orthorhombic Mg3 O4 Sr1 [Cmmm, No. 65] was studied in PBEsol, where its shear modulus (Hill average) equals 81.74 GPa, its Young's modulus (Hill average) equals 203.4 GPa, its Poisson's ratio (Hill average) equals 0.244, its longitudinal speed of sound in a polycrystal equals 7.663 km/s and its transverse speed of sound in a polycrystal equals 4.458 km/s.
Ir2ZnGa [P4/mmm] was studied in r2SCAN, where its lattice constant a equals 3.008 Å, its lattice constant c equals 6.023 Å, its density equals 15.83 g/cm³ and its mean distance to the nearest neighbour equals 2.599 Å.